Calculated properties

SnY2Te4(001) (C2/m, monoclinic), 13.5 Å thin film; r2SCAN+D3(BJ)-ATM; VBM depth below vacuum 5.16 eV
NiTeO4(110) (Imma, orthorhombic), 8.5 Å thin film; DFT (r2SCAN) (remark: not the ground state); VBM depth below vacuum 6.21 eV